DFT results

| Formula | Case | Method | Remark | Result |
|---|---|---|---|---|
| W diffusion in fcc Ir along the Σ3 (112) symmetric tilt grain boundary with tilt axis [1-10] | - | GGA-PBEsol | the same calculation in r2SCAN missed its lab check | energy of the substitutional W above the most stable state of W there 0.00 eV; energy of the pair of substitutional W and a vacancy on Ir sites above the most stable state of W there 1.71 eV |
| W diffusion along the coincidence interface of Ru(0001) with Ta-terminated WC-type TaN(0001) | matched at 16:13 surface cells, rotated by 13.9°, TaN strained by 2.2% and 2.2% | RPBE | the same calculation in r2SCAN missed its lab check; an idealized interface | energy of the substitutional W above the most stable state of W there 0.00 eV |